Simulation summary

With ωB97M-V//ωB97X-D3(BJ), we obtain for the gas-phase dissociation AlHEt⁺ → AlH⁺ + C2H5 (remark: not checked against measurements) a dissociation energy at 0 K of 3.41 eV.

With ωB97M-V//ωB97X-D3(BJ), we obtain for the gas-phase reaction AlCl3(PH3)⁻ → AlCl2(PH3) + Cl⁻ (remark: not checked against measurements) a dissociation energy at 0 K of 2.36 eV.

Calculations on the gas-phase dissociation ReO2F⁻ → ReOF + O⁻ with ωB97M-V//ωB97X-D3(BJ) (remark: not checked against measurements) yield a dissociation energy at 0 K of 7.49 eV.

With ωB97M-V//ωB97X-D3(BJ), we obtain for the gas-phase dissociation SrH⁻ → Sr + H⁻ (remark: not checked against measurements) a dissociation energy at 0 K of 1.73 eV.

Calculations on the gas-phase dissociation ZrF4(SMe2)⁺ (in loosely held pieces) → ZrF4 + Me2S⁺ with ωB97M-V//ωB97X-D3(BJ) (remark: not checked against measurements) yield a dissociation energy at 0 K of 0.29 eV.

Calculations on bond cleavage in isolated SnCl(NH2)⁻ giving SnCl⁻ + NH2 with ωB97M-V//ωB97X-D3(BJ) (remark: not checked against measurements) yield a dissociation energy at 0 K of 2.79 eV.

With ωB97M-V//ωB97X-D3(BJ), we obtain for the gas-phase dissociation TiCl4(PH3)⁺ (in loosely held pieces) → TiCl4⁺ + PH3 (remark: not checked against measurements; DFT may falsely share the charge between the ion's pieces) a dissociation energy at 0 K of 2.12 eV.

Calculations on the gas-phase dissociation AlF3(NCMe)⁺ → AlF2(NCMe) + F⁺ (NCMe: acetonitrile) with ωB97M-V//ωB97X-D3(BJ) (remark: not checked against measurements; unsure, as CCSD(T) disagrees) yield a dissociation energy at 0 K of 12.65 eV.